Formula & Space group & System & Method & Result & measured \\
\hline
CoSb$_2$ (cobalt diantimonide) & Pnnm & -3% biaxial strain in the (010) plane & DFT (PBEsol) & lattice parameter along the a axis 5.380 angstrom; unit-cell parameter b 6.415 angstrom; unit-cell edge length c 3.246 angstrom; crystallographic density D$_x$ 8.967 g/cm³; average nearest-neighbor distance 2.482 angstrom; smallest first-neighbour distance of cobalt 2.482 angstrom & unstrained CoSb2 (P21/c): density = 8.34 g/cm³ (300 K) \\
MnFe2 & P-3m1 & +0.75% biaxial strain in the (0001) plane & DFT (PBE) & lattice strain Δd/d$_0$ of the (0001) planes -0.439 % & - \\
AlZr$_2$NbO$_8$ & I$\bar{4}$ & -3% uniaxial strain along [001] & DFT (r2SCAN) & E$_{strain}$ 9.847 meV per atom; uniaxial stress (+ tensile, − compressive) -9.818 GPa & - \\
Pb$_3$S$_2$Se & P3m1 & - & DFT (PBE) & crystallographic density D$_x$ 5.786 g/cm³; average nearest-neighbor distance 2.815 angstrom; lattice parameter along the a axis 4.241 angstrom; unit-cell edge length c 14.09 angstrom; average Pb-site bond length (4 nearest neighbors) 2.939 angstrom & - \\
TiMoIr3Co3 & P-4m2 & +2% biaxial strain in the (001) plane, other dimensions held & DFT (PBE) & average DOS within approximately ±0.2 eV of the Fermi level 0.763 states/eV per atom; E$_{strain}$ 18.80 meV per atom; half-trace of the in-plane stress tensor (compression negative) 11.14 GPa & - \\
AlNO$_4$ & P3$_1$21 & - & DFT (PBEsol) & average volume per atom 9.8 Å³ per atom & - \\
W$_3$VSe$_4$Te$_4$ & P3m1 & - & rev-vdW-DF2 & ΔH$_f$ -0.33 eV/atom & - \\
CoNiCu & P3m1 & -2.4% uniaxial strain along [11-20] & DFT (PBEsol) & average DOS within approximately ±0.2 eV of the Fermi level 1.106 states/eV per atom; mean Fermi velocity ⟨v$_F$⟩ 2.964 10⁵ m/s; spin polarization ratio near the Fermi energy -68.39 %; highest spin moment of any atom 1.631 μ_B & - \\